Computed values

r²SCAN+rVV10//rev-vdW-DF2 run on BH₂OC(CF₃)(CHC(CF₃)(O))* on Cu(111) (remark: the same calculation in rev-vdW-DF2 missed its lab check; some starts fell apart, so it may be short-lived) finished: ΔE_ads (negative for stable adsorption) = -0.96 eV, formation energy with respect to gaseous BH₃, H₂O, CH₄, HF and H₂ = 8.03 eV
RPBE-D3//r²SCAN+rVV10 run on SiH3(NiPr2) adsorbed on a free monolayer of WSe2, coverage 0.66 per nm², intact (remark: not checked against measurements) finished: binding energy to the surface (negative if bound) = -0.63 eV
ωB97M-V//r²SCAN+rVV10 run on SiPh(OMe)3 adsorbed on amorphous SiO2 with 2.1 OSiMe3 and 2.1 OH per nm², undissociated, 0.69 molecules/nm² (remark: not checked against measurements; distant slab atoms move, so it may depend on the cell's size; one small patch, and a learned potential made the glass; the surface is metastable, as it has a lower form) finished: binding energy to the surface (negative if bound) = -1.06 eV
RPA@PBEsol//r²SCAN+rVV10 run on H2O adsorbed on bare monoclinic ZrO2(-111), coverage 0.75 per nm², intact (remark: not checked against measurements; at best metastable, as a reacted form is lower in r2SCAN+rVV10) finished: binding energy to the surface (negative if bound) = -1.14 eV